First-principles data

interstitial C at the coincidence interface of Si-terminated NiSi2(111) with Ti-terminated TiN(111), one solute atom per 0.88 nm², matched at 7:12 surface cells, rotated by 10.9°, TiN strained by -2.8% and -2.8%
functional: r2SCAN
remark: not checked against measurements; an idealized interface, with no sites tried inside the TiN; the conductor would break within itself first
free-surface segregation energy from an interstitial site in bulk NiSi$_{2}$ (negative if bound), solute on the TiN fracture surface: -3.37 eV

interstitial O at the coincidence interface of Si-terminated NiSi2(111) with Si-terminated 3C-SiC(111), one solute atom per 1.13 nm², matched at 9:13 surface cells, rotated by 13.9°, SiC strained by 2.9% and 2.9%
functional: r2SCAN
remark: not checked against measurements; an idealized interface, with no sites tried inside the SiC; the conductor would break within itself first; includes a transfer of charge that parted faces wouldn't have
free-surface segregation energy from an interstitial site in bulk NiSi$_{2}$ (negative if bound), solute on the SiC fracture surface: -2.68 eV